Computed values

DFT-HSE06 gives a complex of Y at the Zr position and N at the O position (Y$_{Zr}$–N$_{O}$) in zircon (ZrSiO$_{4}$) (minimum-energy configuration at every charge state) (remark: not checked against measurements) an Ω$_{rel}$ at q = 0 of 11.1 Å^3.
RPBE on r2SCAN geometries predicts that the recoil ejection of Hf from the surface of amorphous HfO2 with 6.7 OH per nm² (kick along the outward normal to the Hf atom, which has 7 Hf-O bonds to the surface and lies 4.27 Å below the highest atom, 1.19 nm² cell at 0 K) (remark: not checked against measurements; a learned potential made the glass) has an unrelaxed removal energy of neutral Hf (all atoms fixed) of 22.12 eV.
RPBE on r2SCAN geometries predicts that Mn at the Al position (Mn$_{Al}$) in IrAl in Pm$\bar{3}$m, cubic (remark: not checked against measurements) has a Mn impurity formation energy, referenced to bulk Mn and bulk Al of 0.92 eV.
DFT-r2SCAN gives V migration by the interstitial mechanism in bixbyite In2O3 in Ia-3 (path: the lowest for long-range travel, charge +3) (remark: the supercell may bias an open shell's anisotropy; a doubtful electronic state; it may have changed its form; not checked against measurements) a migration barrier at a hydrostatic volumetric strain of -1.5% of 1.701 eV, a migration energy at -2% biaxial strain in the (001) plane for the most favorable orientation of 1.463 eV and a diffusion barrier for the most favourable orientation under uniaxial [110] loading, strain -1% of 1.462 eV.
rev-vdW-DF2//r2SCAN+rVV10 gives the reaction Hf(acac)* + 3 F* → Hf vacancy + HfF3(acac)(g) at a top Hf atom (originally bonded to 6 F) on amorphous HfOF2 (1.39 nm² cell) (remark: not checked against measurements; one site of one small amorphous model) an energy change on desorption of the etch product of 2.56 eV.
r2SCAN ΔSCF on r2SCAN+rVV10 geometries predicts that an Al atom (in C4H10Al; bonded to 2 C, and to 2 O of the surface) of the adsorbed product of the step O-H* + AlEt3 → O-AlEt2* + C2H6 on hydroxylated hexagonal La2O3(0001), with 10.0 OH per nm² (coverage 0.83 per nm²) (remark: not checked against measurements; one of several forms of this termination; the surface is metastable, as it has a lower form; the product may have lower forms; a little less sure, as it converged slowly) has an Al 2p3/2 BE shift vs. Al bonded to 3 C in AlEt3(g) of -2.65 eV and a final-state (screening) part of the Al 2p3/2 shift (relative to Al bonded to 3 C in gaseous AlEt3) of -1.15 eV.
harmonic transition-state theory on r2SCAN+rVV10//rev-vdW-DF2 predicts that Al(CH$_{3}$)$_{2}$ClF* → Al(CH$_{3}$)$_{2}$Cl* + F* on Al/Ru-terminated RuAl(110) (remark: the same calculation in rev-vdW-DF2 missed its lab check on barriers; an adsorbate has partly split; only an estimate, as no saddle converged; the slab's lower magnetic state isn't used) has a log10 of the forward rate constant in s⁻¹ at 200 °C of 3.8, a log10 of the forward rate constant in s⁻¹ at 300 °C of 5.5 and a log10 of the forward rate constant in s⁻¹ at 400 °C of 6.8.
r2SCAN-D4/SMD//B3LYP-D4 predicts that the aqueous cleavage of the Si-O bond of Si(CH=CH2)(CH3)2-OSiH3 (a cluster model of a silylated oxide or low-k film) by HF2⁻ (with 3 extra explicit water molecules and 1 M etchant, via an associative route) (remark: this method missed its lab check; the change with temperature is unreliable) has a log10 of the pseudo-first-order Eyring rate constant per bond in s⁻¹ at 80 °C and 1 mol/L etchant of 0.3.